Computed values

- TaAu in P4/mmm: SCAN electronic DOS in a window of about ±0.4 eV centered on the Fermi energy 0.642 states/eV per atom
- Al3VZr2 in R-3m, no. 166: PBEsol ΔE_f -0.41 eV atom⁻¹
- Pt2Mo-type VNi2 in Immm, +1.6% biaxial strain in the (010) plane: MACE-MPA-0 (machine-learned potential) (remark: without LO-TO splitting) maximum zone-center phonon frequency (no LO-TO splitting) 217 cm-1
- AgLiS4Sc2 in I-4, no. 82: r2SCAN hole effective mass (harmonic mean over directions) 2.038 mₑ